Calculations on ordered NbSe0.5S0.5 (space group Pmm2) with HSE06 yield a density of states within about 0.4 eV of the Fermi energy of 0.468 states/eV per atom, a highest Γ-point phonon frequency of the simulation cell of 381.0 cm-1 and an energy relative to the composition-weighted average of NbS and NbSe in their P-6m2 forms of -20.18 meV/atom.

With PBEsol, we obtain for AuCu5Sn2 (space group Amm2) a min. optical phonon freq. at Γ (imag. as negative) of 60.19 cm-1.

Calculations on wurtzite GaAs (space group P63mc) with HISS yield a theoretical bandgap energy of 1.78 eV. Experiment gives GaAs (phase not stated) a band gap of 1.42 eV (crystalline material).

Calculations on anatase hafnium oxide (space group I4_1/amd) (+1% uniaxial strain along [001]) with r2SCAN yield a min. optical phonon freq. at Γ (imag. as negative) of 120.3 cm-1, a mean phonon thermal conductivity κph at a temperature of 300 K of 18.32 W m-1 K-1, a κL (⊥ c, 300 K) of 22.23 W m-1 K-1, a lattice contribution to the c-axis thermal conductivity at 300 K of 10.50 W m-1 K-1 and a lattice thermal conductivity (κxx + κyy + κzz)/3 at 300 K with one isotope per element of 18.40 W m-1 K-1. Experimentally, unstrained HfO2 (monoclinic, P21/c) has a thermal conductivity of 1.14 W/(m K). Experimentally, unstrained HfO2 (phase not stated) has a thermal conductivity of 1.1 W/(m K) (298 K) and a thermal conductivity of 1.73 W/(m K) (ceramic).